Formula, Symmetry, Case, Theory, Largest lasting moment of a d shell in the paramagnet [μB], Largest instantaneous moment of a d shell [μB]
W2MoVTe8, P3m1, -, PBEsol+DMFT, 0.781, 2.009
ScCr2Te4, C2/m, -, PBEsol+DMFT, 3.750, 3.915
FeGa, R-3m, "Sn substituting for Ga (site 1 of 3), 1 in 13", PBEsol+DMFT, 1.824, 2.311
Ta2CrFe3, R-3m, -, PBEsol+DMFT, 0.423, 1.961